| Compound | Symmetry | System | Functional | Remark | Surface energy σ [J/m^2] | experimental value |
|---|---|---|---|---|---|---|
| monoclinic CaSb₂ (010) | P2₁/m | 8.6 Å film | PET-OMat-S (machine-learned potential) | - | 0.42 | - |
| rutile TiO₂ (110) | P4₂/mnm | 9.6 Å film | r2SCAN+rVV10 | - | 1.17 | TiO2 (rutile, P42/mnm): mean surface energy 2.2 J/m² (anhydrous surface) |
| RhGe | Pnma | (001) surface, 6.5 Å film | PET-MAD-S 1.6 (machine-learned potential) | - | 1.61 | - |
| monoclinic In₂S₂Se (100) | C2 | 4.9 Å film | r2SCAN+D3(BJ) | doubtful: it includes the strain energy of another functional's geometry | 0.50 | - |
| orthorhombic Ti₂HfCN₂ (010) | Imm2 | 4.3 Å film | DFT (PBE) | doubtful: it includes the strain energy of another functional's geometry | 1.57 | - |
| tetragonal Ru₂GeSi (110) | P4/mmm | 4.2 Å film | rVV10 | doubtful: it includes the strain energy of another functional's geometry | 1.63 | - |
| Cu2As | P4/nmm | (100) surface, 9.4 Å film | DFT (PBE) | doubtful: it includes the strain energy of another functional's geometry | 0.73 | - |
| trigonal CaZn₂Sb₂ (112̄0) | P3̄m1 | 8.8 Å film | MACE-MPA-0 (machine-learned potential) | - | 0.48 | - |
| cubic ZnTe (110) | F4̄3m | 4.3 Å film | DFT (PBE) | doubtful: it includes the strain energy of another functional's geometry | 0.26 | surface energy 0.56 J/m² ((110) face, fracture energy, fracture experiments) |
| tetragonal Ir₃Rh (100) | I4/mmm | 3.8 Å film | SevenNet-l3i5 (machine-learned potential) | - | 1.43 | - |
| monoclinic AlTaO₄ (001) | C2/m | 12.3 Å film | DFT (PBEsol) | - | 0.90 | - |
| tetragonal LiCuO (110) | I4/mmm | 6.0 Å film | rigid-ion Morse (force field) | - | 0.30 | - |
| trigonal FePtNi (112̄0) | P3m1 | 6.7 Å film | SevenNet-l3i5 (machine-learned potential) | - | 1.44 | - |
| Ga2BSbAs2 | P3m1 | (11-20) surface, 3.9 Å film | r2SCAN+D3(BJ)-ATM | - | 0.70 | - |
| BaScGa8 | C2/m | (010) surface, 9.2 Å film | MACE-MPA-0 (machine-learned potential) | - | 0.49 | - |
| Al2SbP | R3m | (11-20) surface, 8.2 Å film | PBE+D2 | doubtful: it includes the strain energy of another functional's geometry | 0.72 | - |
| Mg3Zn2O5 | C2/m | (100) surface, 8.6 Å film | r2SCAN meta-GGA | - | 2.87 | - |
| hexagonal HfTiN₂ (112̄0) | P6̄m2 | 9.1 Å film | DFT (PBEsol) | - | 2.94 | - |
| orthorhombic TiNb₂CN₂ (010) | Imm2 | 4.3 Å film | DFT (PBEsol) | - | 1.69 | - |
| ZrO2 | P42/nmc | (100) surface, 9.1 Å film | WC | doubtful: it includes the strain energy of another functional's geometry | 1.51 | ZrO2 (tetragonal, P42/nmc): mean surface energy 0.9 J/m² (powder, nanostructure, surface enthalpy, nanocrystalline, area from XRD crystallite size, oxide melt solution calorimetry) |
| zinc-blende AlP | F-43m | (110) surface, 9.7 Å film | WC | doubtful: it includes the strain energy of another functional's geometry | 1.05 | - |
| marcasite-type NiSb₂ (010) | - | 9.4 Å film | r2SCAN+rVV10 | - | 1.03 | - |
| orthorhombic TiGeO₄ (010) | Cmmm | 16.1 Å film | MACE-MPA-0 (machine-learned potential) | - | 0.82 | - |
| rock-salt NaBr (001) | - | 5.9 Å film | PET-MAD-S 1.6+D3(BJ) (machine-learned potential) | - | 0.26 | surface energy 0.178 J/m² ((001) face, extrapolated to 0 K, cleavage or contact angle) |
| trigonal InGaPSb (112̄0) | P3m1 | 4.3 Å film | PBE+D3(BJ) | doubtful: it includes the strain energy of another functional's geometry | 0.44 | - |
| orthorhombic PtSi (001) | - | 9.0 Å film | DFT (PBEsol) | doubtful: it includes the strain energy of another functional's geometry | 1.74 | - |
| ZrPtGe2 | Pmn21 | (100) surface, 6.2 Å film | PW91 | doubtful: it includes the strain energy of another functional's geometry | 1.18 | - |
| orthorhombic InAl₂P₃ (100) | Imm2 | 4.0 Å film | r2SCAN meta-GGA | - | 0.74 | - |
| orthorhombic TiTaSiGe (100) | Pmmn | 7.2 Å film | DFT (PBE) | - | 1.73 | - |
| K6Cl5Br | P2/m | (110) surface, 7.9 Å film | DFT (PBE) | - | 0.36 | - |
| orthorhombic InGa₂As₃ (110) | Cmc2₁ | 12.0 Å film | DFT (PBE) | doubtful: it includes the strain energy of another functional's geometry | 0.42 | - |
| monoclinic GaAlAs₂ (010) | Cm | 8.0 Å film | r2SCAN meta-GGA | - | 0.70 | - |